First-principles data

wurtzite GaN (P63mc), Ca on Ga's site next to Sn on Ga's site, charge 0, atom: Sn with 4 N at 2.00 to 2.06 Å, part of the defect | HSE06 ΔSCF on r²SCAN geometries (remark: such values missed their lab check, which had only other elements) | core-level Sn 3d binding-energy shift (relative to Sn on Ga's site at charge +1): -0.49 eV
commensurately strained Al₀.₂₅Ga₀.₇₅N on (0001) GaN, N atom (bonded to 4 Ga at 1.94 to 1.96 Å; 3.2 Å from the defect's centre; 6.1 Å into the GaN from the interface at the N face (000-1) of GaN) at an N vacancy (charge 0; spin moment 1 μB; 6.2 Å into the GaN from the interface at the N face (000-1) of GaN) in a stack | PBEsol ΔSCF on HSE06 geometries (remark: atoms' shifts narrowly missed their lab check; one small model of the interface; the alloy is an ordered stand-in; the mean of any spin-split line) | core-level N 1s binding-energy shift (relative to the same atom without the defect): -0.13 eV
gaseous TeMePh, name: methyl(phenyl)tellurium | ωB97M-V//ωB97X-D3(BJ) (remark: the ion is at best metastable) | Te 5p share of the extra electron's orbital in the fragmented anion: 87 % | C 2p share of the extra electron's orbital in the fragmented anion: 11 % | root-mean-square radius of the extra electron's orbital in the fragmented anion: 2.1 Å
baddeleyite-type hafnium(IV) oxide, nearest-neighbor Ti_Hf–Zr_Hf pair, charge +1, spin 1/2, about C1 symmetry, nucleus: O with 3 Hf at 2.15 to 2.24 Å and 1 Ti at 2.24 Å, 2.83 Å from the atom with the most spin | PBEsol on HSE06 geometries | isotropic ¹⁷O hyperfine coupling a: -0.61 MHz | axial ¹⁷O hyperfine coupling b (A∥ = a + 2b): -2.53 MHz | quadrupole coupling eQVzz/h of ¹⁷O: -1.48 MHz | net spin on the atom (in its Voronoi cell): 0.014 electrons
amorphous indium-zinc oxide (1:3 In:Zn), Zn atom (bonded to 4 O; 2.48 Å from the defect) at interstitial H (charge +1; as a hydroxyl; nearest metals Zn at 2.3 Å, Zn at 2.5 Å, In at 2.8 Å, In at 2.8 Å and In at 3.0 Å) | HSE06 on r²SCAN geometries (remark: such values missed their lab check; a learned potential made the glass; includes a lasting rearrangement of the glass) | quadrupole coupling C_Q of ⁶⁷Zn: -20.8 MHz
a Si dangling bond (backed by three C) near the interface of Al2O3 on 4H-SiC(0001), 0.9 Å into the 4H-SiC from interface 1, the Si face, (0001), of 4H-SiC against Al2O3, total charge +1, reaction: Si-H → bare Si + H in a nearby bond | HISS (remark: one path at one site in one model; the same calculation in HSE06 missed its lab check) | energy of the transition state relative to the neutral passivated site alone and a hole at the valence edge of 4H-SiC: 1.89 eV
O interstitial near the amorphous Al₂O₃/amorphous SiO₂ interface, 5.5 Å deep in the amorphous SiO₂ measured from interface #1, number of Si bonds 2 for charge +1 e and 2 for charge -2 e | r²SCAN (remark: one site in one model; a metastable level in HSE06; includes a wider rearrangement of the stack; the defect moves or rebonds away from this site; not converged with the cell's size; its depth differs with its charge; the same calculation in HSE06 missed its lab check) | transition level above valence band of amorphous Al2O3 (0/-1): 1.06 eV | transition level above valence band of amorphous Al2O3 (-1/-2): 0.33 eV
SiH₃Cl* dissociating to SiH₃* + Cl* on Ni/Si-terminated NiSi(111) at 0.6 iPr-dad/nm², 1.54 nm² cell, iPr-dad: 1,4-diisopropyl-1,4-diazabutadiene | harmonic transition-state theory on rev-vdW-DF2 (remark: this method missed its lab check on clean surfaces' barriers; the saddle is mainly another motion than the bond's breaking; further bonds break past the saddle) | log10 of the backward rate constant in s⁻¹ (300 °C, per site at unit coverages): -1.7 | log10 of the reaction probability per collision from the gas (300 °C, if the layer doesn't block it): -1.7
amorphous gallium-zinc oxide (2:1 Ga:Zn), O atom (bonded to 2 Ga and 1 Zn; 3.08 Å from the defect) at an O vacancy (charge 0; the missing O was bonded to 3 Ga; nearest metals Ga at 1.4 Å, Ga at 1.9 Å, Ga at 2.7 Å, Zn at 3.2 Å and Ga at 3.5 Å) | r²SCAN (remark: not checked against measurements; a learned potential made the glass; with the core hole its sign may differ) | initial-state O 1s binding-energy shift (relative to its element's mean in the defect-free film): -0.40 eV | initial-state O 1s binding-energy shift (relative to the same atom without the defect): -0.50 eV
Mn 5-atom cluster on α-cristobalite SiO₂(101) with 4.9 F per square nanometre, most stable of the structures adsorbed flat | r²SCAN+rVV10 (remark: the flat form may be barely stable, or a saddle; the flat form isn't level) | shortest Mn-Mn distance within the cluster: 2.53 Å | shortest distance to a surface O atom: 2.53 Å | net Bader charge on the cluster: 0.24 e | net Hirshfeld spin moment on the cluster: 5.0 μB | adhesion energy against the free cluster frozen in this shape (positive if bound): 0.63 eV
the aqueous cleavage of the Ti-N bond of TiF3-NH2 (a cluster model of the oxidised surface of a nitride of Ti) by HO2⁻ (keeping its O-O bond), 3 further explicit waters, etchant at 1 mol/L, a path on which the metal first binds the new group | LC-ωPBE-D3(BJ)/SMD//B3LYP-D4 (remark: this method missed its lab check; includes the metal's uptake of water; the metal may hold too few waters) | Gibbs energy of the reactant complex relative to the separated reactants (25 °C): -147.1 kJ/mol | Gibbs energy of the first transition state relative to the separated reactants (Ti-O forms, 25 °C): -113.8 kJ/mol | Gibbs energy of the intermediate relative to the separated reactants (with the bond whole and a new group other than water on the metal, 25 °C): -145.2 kJ/mol | Gibbs energy of the second transition state relative to the separated reactants (Ti-N breaks, 25 °C): -107.3 kJ/mol | Gibbs energy of the product complex relative to the separated reactants (25 °C): -165.5 kJ/mol
amorphous In-Zn oxide (In:Zn = 5:1), O atom (bonded to 3 In; 2.88 Å from the defect) at an O vacancy holding two H (charge 0; as two H on metals; the missing O was bonded to 3 In; nearest metals In at 1.8 Å, In at 2.3 Å, In at 2.4 Å, In at 3.1 Å and In at 3.3 Å) | r²SCAN (remark: such values missed their lab check; a learned potential made the glass) | quadrupole coupling C_Q of ¹⁷O: 5.55 MHz | field-gradient asymmetry η: 0.12
indium monoarsenide (F-43m), relaxed (111)[11-2] shear, constant hydrostatic P = 8 GPa, stress and strain measured from the pressurized state | r²SCAN | strain enthalpy (at 1.4% shear strain): 0.3 meV/atom | strain enthalpy (at 3.5% shear strain): 1.9 meV/atom | strain enthalpy (at 7% shear strain): 7.2 meV/atom | strain enthalpy (at 10.5% shear strain): 15.4 meV/atom | strain enthalpy (at 14% shear strain): 25.7 meV/atom | strain enthalpy (at 17.5% shear strain): 37.6 meV/atom
theta-aluminum(III) oxide, nearest-neighbor F_O–Hf_Al pair, charge -1, spin 1/2, on the O site with 3 Al at a mean 1.83 Å and the Al site with 6 O at a mean 1.93 Å, about C1 symmetry, nucleus: O with 3 Al at 1.76 to 1.81 Å, 3.26 Å from the atom with the most spin | r²SCAN on HSE06 geometries (remark: in a test radical the isotropic part was over 25% off the all-electron value) | isotropic ¹⁷O hyperfine coupling a: -47.9 MHz | axial ¹⁷O hyperfine coupling b (A∥ = a + 2b): -7.23 MHz
an N dangling bond (backed by three Ga) with S in place of the N near the interface of Al2O3 on GaN(0001), 1.3 Å into the GaN from interface 2, the N face, (000-1), of GaN against Al2O3 | HISS (remark: one site in one model; not checked against measurements) | passivation reaction energy (negative if exothermic) exchanging atoms with orthorhombic S8 and N2 molecules (Fermi level at mid-gap of GaN): -1.93 eV
single Nb adatom on bare Ti-terminated TiN(111), unreacted adsorbed state | PBEsol (remark: the same calculation in r2SCAN+rVV10 missed its lab check; includes a change of the slab's own moment; the program warned about an electronic state; the slab's magnetism may be an artefact) | binding energy against the free atom (positive if bound): 5.91 eV
pristine W(110), Cl atom (bonded to 3 W of the surface; one of 3 alike) of reacted WOCl4 (split into ClOW (on W) and 3 × Cl (on W)), adsorbate coverage of 0.88 per nm² | r²SCAN ΔSCF on r²SCAN+rVV10 geometries (remark: not checked against measurements; other products may be lower) | core-level Cl 2p3/2 binding-energy shift (relative to Cl bonded to W in gaseous WOCl4, after adding the adsorbate-free surface's work function): -1.56 eV | initial-state part of the Cl 2p3/2 shift (relative to Cl bonded to W in gaseous WOCl4, after adding the adsorbate-free surface's work function): 1.03 eV | final-state (screening) part of the Cl 2p3/2 shift (relative to Cl bonded to W in gaseous WOCl4, after adding the adsorbate-free surface's work function): -2.59 eV
gaseous Cu(OH)(dmap), name: (1-dimethylamino-2-propoxo)(hydroxo)copper | G0W0@ωB97X-D3(BJ)//ωB97X-D3(BJ) (remark: not checked against measurements) | binding energy of occupied level 43 (counted from the highest, with levels of like energy grouped): 22.9 eV | binding energy of occupied level 44 (counted from the highest, with levels of like energy grouped): 23.9 eV | binding energy of occupied level 45 (counted from the highest, with levels of like energy grouped): 24.3 eV | binding energy of occupied level 46 (counted from the highest, with levels of like energy grouped): 28.7 eV | binding energy of occupied level 47 (counted from the highest, with levels of like energy grouped): 29.0 eV | binding energy of occupied level 48 (counted from the highest, with levels of like energy grouped): 29.9 eV
Si₂H₆ adsorbed on Ru(10-15) with an O precoverage of 8.9 nm⁻², 1.35 nm² of surface per periodic cell | RPBE//rev-vdW-DF2 (remark: the same calculation in rev-vdW-DF2 missed its lab check on clean surfaces; it may split as it lands; the search may have missed a lower arrangement of the layer) | adsorption energy (negative if bound): 0.03 eV
cyclo[CH₂CH₂CH₂CH₂CH₂CH₂]_ads → cyclo[CH₂CH₂CH₂CH₂CH₂CH]_ads + H_ads at the Si/Ti-terminated Ti₅Si₃(0001) surface | harmonic transition-state theory on r²SCAN+rVV10//rev-vdW-DF2 (remark: the same calculation in rev-vdW-DF2 missed its lab check on barriers; run without spin, with rev-vdW-DF2's change with spin added; the program warned about an electronic state) | log10 of the forward rate constant in s⁻¹ (200 °C): 8.8 | log10 of the forward rate constant in s⁻¹ (300 °C): 9.3 | log10 of the forward rate constant in s⁻¹ (400 °C): 9.7 | log10 of the backward rate constant in s⁻¹ (300 °C, per site at unit coverages): -6.6 | log10 of the reaction probability per collision from the gas (300 °C): -0.3
amorphous gallium-zinc oxide (1:1 Ga:Zn), O atom (bonded to 1 Ga and 3 Zn at 1.88 to 2.14 Å), defect-free, melt-quenched sample 7 | r²SCAN (remark: such values missed their lab check; a learned potential made the glass; the sign means little, as η is near 1) | quadrupole coupling C_Q of ¹⁷O: 1.68 MHz | field-gradient asymmetry η: 0.92
Ruddlesden-Popper Ca4Hf3O10, (001) film at 0% biaxial strain, space group P21/c, the ideal Ruddlesden-Popper cell's axes a ≤ b, single domain at 0 K and fixed strain | r²SCAN+rVV10 with PBEsol's Born charges and ε∞ (remark: not checked against measurements; the Ruddlesden-Popper cell can't hold tilts that may lower it) | mean static permittivity: 22.3 | static permittivity normal to the film: 21.3 | static permittivity along a: 22.8 | static permittivity along b: 22.8 | static permittivity along c: 21.3
aqueous cleavage of the Si-O bond of Si(CH=CH2)(OH)2-OSiH3 (a cluster model of a low-k film or a silane's monolayer) by water (helped by H3PO4), 3 extra explicit H2O, [etchant] = 1 M, associative pathway | PBE0-D3(BJ)/SMD//B3LYP-D4 (remark: this method missed its lab check) | Gibbs energy of the product complex relative to the separated reactants (25 °C): 25.4 kJ/mol
amorphous indium-gallium oxide (1:2 In:Ga), O atom (bonded to 2 In and 2 Ga; 3.52 Å from the defect) at an O vacancy with one H 2.7 Å away (charge -1; as H on metal; the missing O was bonded to 1 In and 2 Ga; the metals nearest to the vacant site are Ga at 0.8 Å, In at 2.3 Å, Ga at 2.8 Å, Ga at 3.2 Å and Ga at 3.5 Å) | r²SCAN (remark: such values missed their lab check; a learned potential made the glass; metals trap two of the electrons, and in HSE06 such forms are almost never as stable as charge +1) | quadrupole coupling C_Q of ¹⁷O: 3.24 MHz | field-gradient asymmetry η: 0.27